{"compound": "ZrCuSi2", "space_group": "P4/nmm, #129", "system": "(001) plane strained biaxially by -1%", "method": "PBE", "remark": "without LO-TO splitting", "top optical phonon [cm-1]": 356}